Simulation summary

With r2SCAN, we obtain for FeIr3 (space group Pmmn) a sizes of spin moments (with spin-orbit coupling, Fe) of 3.12 μB.
Calculations on UNa2KBr6 (space group R3) with r²SCAN+U yield a sizes of spin moments (with spin-orbit coupling, U) of 2.69 μB and a net spin moment (with spin-orbit coupling) of 2.90 μB per formula unit.
With r²SCAN+rVV10, we obtain for K3MnSc3Te8 (space group R-3m) a sizes of spin moments (with spin-orbit coupling, Mn) of 3.96 μB and a net spin moment (with spin-orbit coupling) of 3.43 μB per formula unit.
Calculations on Pt7CrCa2P3 (space group I-4m2) with r2SCAN yield a sizes of spin moments (with spin-orbit coupling, Cr) of 3.49 μB.
Calculations on CdGeIrO6 (space group P-31c) with r2SCAN yield a sizes of spin moments (with spin-orbit coupling, Ir) of 0.95 μB and a sizes of spin moments (with spin-orbit coupling, O) of 0.15 μB.
With r2SCAN, we obtain for MoAlSbO6 (space group P-31c) a sizes of spin moments (with spin-orbit coupling, Mo) of 1.12 μB.
Calculations on Cs2YPuSe4 (space group P2/m) with r²SCAN+rVV10 yield a sizes of spin moments (with spin-orbit coupling, Pu) of 4.64 μB and a net spin moment (with spin-orbit coupling) of 4.85 μB per formula unit.
With r²SCAN+rVV10, we obtain for Ba2InCmTe5 (space group Cmc21) a sizes of spin moments (with spin-orbit coupling, Cm) of 6.65 μB.
Calculations on Eu2UO5 (space group C2/c) with r2SCAN yield a sizes of spin moments (with spin-orbit coupling, Eu) of 6.28 μB, a sizes of spin moments (with spin-orbit coupling, U) of 0.78 μB and a net spin moment (with spin-orbit coupling) of 13.89 μB per formula unit.
With r2SCAN, we obtain for PuRb2F7 (space group C2/c) a sizes of spin moments (with spin-orbit coupling, Pu) of 2.54 μB and a net spin moment (with spin-orbit coupling) of 2.84 μB per formula unit.
With r²SCAN+U, we obtain for Tl3CaNi2F9 (space group P-3m1) a sizes of spin moments (with spin-orbit coupling, Ni) of 1.75 μB.
Calculations on K3TlU2Te6 (space group C2/m) with r²SCAN+rVV10 yield a sizes of spin moments (with spin-orbit coupling, U) of 1.99 μB.
With r2SCAN, we obtain for BaInAmO4 (space group P21/c) a sizes of spin moments (with spin-orbit coupling, Am) of 5.09 μB and a net spin moment (with spin-orbit coupling) of 5.83 μB per formula unit.
Calculations on IrNiMnV (space group Pmmm) with r2SCAN yield a sizes of spin moments (with spin-orbit coupling, V) of 1.30 μB, a sizes of spin moments (with spin-orbit coupling, Mn) of 3.32 μB, a sizes of spin moments (with spin-orbit coupling, Ni) of 0.31 μB, a sizes of spin moments (with spin-orbit coupling, Ir) of 0.22 μB and a net spin moment (with spin-orbit coupling) of 2.40 μB per formula unit.
Calculations on AlPtFeMn (space group F-43m) with r2SCAN yield a sizes of spin moments (with spin-orbit coupling, Fe) of 2.34 μB, a sizes of spin moments (with spin-orbit coupling, Pt) of 0.15 μB and a net spin moment (with spin-orbit coupling) of 4.00 μB per formula unit.
With r2SCAN, we obtain for MgPuF6 (space group Fm-3m) a sizes of spin moments (with spin-orbit coupling, Pu) of 3.34 μB and a net spin moment (with spin-orbit coupling) of 3.85 μB per formula unit.
Calculations on MnTaS4 (space group P2/m) with r²SCAN+rVV10 yield a sizes of spin moments (with spin-orbit coupling, Mn) of 3.53 μB and a net spin moment (with spin-orbit coupling) of 3.87 μB per formula unit.
With r2SCAN, we obtain for Sn4Ni4Sr3 (space group I-43m) a sizes of spin moments (with spin-orbit coupling, Ni) of 0.41 μB and a net spin moment (with spin-orbit coupling) of 1.98 μB per formula unit.
With r2SCAN, we obtain for UNiSrS4 (space group P21/m) a sizes of spin moments (with spin-orbit coupling, Ni) of 0.48 μB, a sizes of spin moments (with spin-orbit coupling, U) of 1.66 μB and a net spin moment (with spin-orbit coupling) of 1.14 μB per formula unit.
Calculations on Sn3CoY2 (space group Cm) with r2SCAN yield a sizes of spin moments (with spin-orbit coupling, Co) of 1.10 μB.
With r2SCAN, we obtain for marcasite-type chromium diantimonide a sizes of spin moments (with spin-orbit coupling, Cr) of 3.10 μB.
Calculations on SnZrLa (space group I4/mmm) with r2SCAN yield a sizes of spin moments (with spin-orbit coupling, La) of 0.29 μB, a sizes of spin moments (with spin-orbit coupling, Zr) of 0.70 μB and a net spin moment (with spin-orbit coupling) of 1.83 μB per formula unit.
Calculations on elpasolite ULiCs2Cl6 with r²SCAN+U yield a sizes of spin moments (with spin-orbit coupling, U) of 2.60 μB and a net spin moment (with spin-orbit coupling) of 2.90 μB per formula unit.
With r2SCAN, we obtain for TlTc(SO4)2 (space group R-3) a sizes of spin moments (with spin-orbit coupling, Tc) of 1.23 μB and a net spin moment (with spin-orbit coupling) of 2.00 μB per formula unit.